Boltzmann equation in r2SCAN+U gives orthorhombic yttrium manganate (remark: without scattering by spins) a κ_lat anisotropy ratio (max/min) at 300 K from BTE calculations using r2SCAN with a Hubbard U correction of 1.33, a minimum over directions of the lattice thermal conductivity κl at 300 K from Boltzmann transport using r2SCAN with a Hubbard U correction of 4.97 W/(m·K), a directionally averaged κL at 300 K (BTE, r2SCAN+U) of 5.82 W/(m·K) and an average κ_lat (r2SCAN+U, 300 K, grain size 50 nm) of 3.8 W/(m·K).
Boltzmann equation in r2SCAN+U gives CaVO2 in R-3m (remark: without scattering by spins) a κ_lat anisotropy ratio (max/min) at 300 K from BTE calculations using r2SCAN with a Hubbard U correction of 1.23, a minimum over directions of the lattice thermal conductivity κl at 300 K from Boltzmann transport using r2SCAN with a Hubbard U correction of 26.99 W/(m·K) and an average lattice thermal conductivity at 300 K (r2SCAN+U) of 31.05 W/(m·K).
Boltzmann equation in r2SCAN+U gives Li2NiO2 in P-3m1 (remark: without scattering by spins) a κ_lat anisotropy ratio (max/min) at 300 K from BTE calculations using r2SCAN with a Hubbard U correction of 1.48, a minimum over directions of the lattice thermal conductivity κl at 300 K from Boltzmann transport using r2SCAN with a Hubbard U correction of 9.46 W/(m·K) and an average lattice thermal conductivity at 300 K (r2SCAN+U) of 12.46 W/(m·K).
Boltzmann equation in r2SCAN+U gives Cu2NiO2 in C2/c (remark: without scattering by spins) a κ_lat anisotropy ratio (max/min) at 300 K from BTE calculations using r2SCAN with a Hubbard U correction of 2.70, a minimum over directions of the lattice thermal conductivity κl at 300 K from Boltzmann transport using r2SCAN with a Hubbard U correction of 3.23 W/(m·K) and an average lattice thermal conductivity at 300 K (r2SCAN+U) of 5.50 W/(m·K).
Boltzmann equation in r2SCAN+U gives La5Mo2O12 in C2 (remark: without scattering by spins) a κ_lat anisotropy ratio (max/min) at 300 K from BTE calculations using r2SCAN with a Hubbard U correction of 1.30, a minimum over directions of the lattice thermal conductivity κl at 300 K from Boltzmann transport using r2SCAN with a Hubbard U correction of 3.75 W/(m·K), a directionally averaged κL at 300 K (BTE, r2SCAN+U) of 4.23 W/(m·K) and an average κ_lat (r2SCAN+U, 300 K, grain size 50 nm) of 2.4 W/(m·K).
Boltzmann equation in r2SCAN+U gives ZnAlCrO4 in Imma (remark: without scattering by spins) a κ_lat anisotropy ratio (max/min) at 300 K from BTE calculations using r2SCAN with a Hubbard U correction of 1.12, a minimum over directions of the lattice thermal conductivity κl at 300 K from Boltzmann transport using r2SCAN with a Hubbard U correction of 31.29 W/(m·K) and an average lattice thermal conductivity at 300 K (r2SCAN+U) of 33.73 W/(m·K).
Boltzmann equation in r2SCAN+U gives VB2O4 in C2/c (remark: without scattering by spins) a κ_lat anisotropy ratio (max/min) at 300 K from BTE calculations using r2SCAN with a Hubbard U correction of 1.46, a minimum over directions of the lattice thermal conductivity κl at 300 K from Boltzmann transport using r2SCAN with a Hubbard U correction of 35.11 W/(m·K) and an average lattice thermal conductivity at 300 K (r2SCAN+U) of 41.99 W/(m·K).
Boltzmann equation in r2SCAN+U gives Mg5ZnO6 in C2/m a κ_lat anisotropy ratio (max/min) at 300 K from BTE calculations using r2SCAN with a Hubbard U correction of 1.11, a minimum over directions of the lattice thermal conductivity κl at 300 K from Boltzmann transport using r2SCAN with a Hubbard U correction of 17.41 W/(m·K), a mean relative phonon linewidth at 300 K (BTE, r2SCAN+U) of 1.20 % and an average lattice thermal conductivity at 300 K (r2SCAN+U) of 18.16 W/(m·K).
Boltzmann equation in r2SCAN+U predicts that GdCu6O8Cl in Fm-3m (remark: without scattering by electrons or spins; metallic, and in good metals electrons carry most of the heat; the lattice part leaves out scattering by electrons, so may be too high) has a κ_lat anisotropy ratio (max/min) at 300 K from BTE calculations using r2SCAN with a Hubbard U correction of 1.00 and a directionally averaged κL at 300 K (BTE, r2SCAN+U) of 12.19 W/(m·K).
Boltzmann equation in r2SCAN+U gives Na4Ni5O10 in P-1 (remark: without scattering by spins) a κ_lat anisotropy ratio (max/min) at 300 K from BTE calculations using r2SCAN with a Hubbard U correction of 2.30, a minimum over directions of the lattice thermal conductivity κl at 300 K from Boltzmann transport using r2SCAN with a Hubbard U correction of 4.67 W/(m·K) and a directionally averaged κL at 300 K (BTE, r2SCAN+U) of 8.37 W/(m·K).
Boltzmann equation in r2SCAN+U gives MnSb2O4 in P4_2/mbc (remark: without scattering by spins) a κ_lat anisotropy ratio (max/min) at 300 K from BTE calculations using r2SCAN with a Hubbard U correction of 1.40, a minimum over directions of the lattice thermal conductivity κl at 300 K from Boltzmann transport using r2SCAN with a Hubbard U correction of 2.44 W/(m·K) and an average lattice thermal conductivity at 300 K (r2SCAN+U) of 2.80 W/(m·K).
Boltzmann equation in r2SCAN+U gives Li2BaMnV2O8 in P-3 (remark: without scattering by spins) a κ_lat anisotropy ratio (max/min) at 300 K from BTE calculations using r2SCAN with a Hubbard U correction of 1.16, a minimum over directions of the lattice thermal conductivity κl at 300 K from Boltzmann transport using r2SCAN with a Hubbard U correction of 2.82 W/(m·K), a directionally averaged κL at 300 K (BTE, r2SCAN+U) of 3.13 W/(m·K) and an average κ_lat (r2SCAN+U, 300 K, grain size 20 nm) of 1.67 W/(m·K).